First-principles data

hybrid DFT (HSE06) predicts that a (101)-oriented slab of BaSr2In3 (about 8 Å thick ({310} on the underlying cubic axes), with Al for the outermost In) (remark: doubtful) has a workfunction of 2.90 eV.
HSE12s+SOC gives a (110)-oriented tetragonal Ti2RuAu surface (#123) (8.6 Å film) a workfunction of 4.41 eV.
rVV10 gives the (110) surface of half-Heusler ZrNiGe (F-43m) (6.2 Å film) a workfunction of 4.24 eV.
DFT (LDA) gives the (110) surface of Ag4Zn2Ga5 (C2/m) (8.7 Å film) a workfunction of 4.50 eV.
AM05 gives a (001)-oriented monoclinic Pd5Al2 surface (#15) (7.1 Å film) a workfunction of 4.44 eV.
mBEEF predicts that a (010)-oriented orthorhombic Ti3Se surface (#63) (9.4 Å film) has a workfunction of 3.81 eV.
DFT (PBEsol) gives a (0001) film of Au3Sb2 (about 8 Å thick) (remark: doubtful) a workfunction of 4.57 eV.
MS1 gives Br substituting for Te (next to 3 Bi) in a sheet of BiSbSeTe2 (25% Br) (remark: doubtful) a workfunction of 4.10 eV.
DFT (PBEsol) predicts that a (001)-oriented monoclinic FePt2Ni6 surface (#12) (14.4 Å film) has a workfunction of 5.06 eV.
TASK gives a (110)-oriented cubic Ba2ZnIn surface (#225) (14.5 Å film) a workfunction of 2.01 eV.
DFT (r2SCAN) predicts that a (10-10)-oriented hexagonal LuCuIn surface (#189) (12.6 Å film) has a workfunction of 3.59 eV.
r2SCAN+SOC gives a (110)-oriented tetragonal La4Sc surface (#139) (7.7 Å film) a workfunction of 2.83 eV.